Calculated properties

reaction of HfI4 with CH3SH to form Hf(CH3S)I3 and HI in the gas phase by r2SCAN-D4//ωB97X-D3(BJ) (remark: the same calculation in ωB97M-V missed its lab check on transition metals' reaction enthalpies) => reaction enthalpy at 298 K 45.2 kJ/mol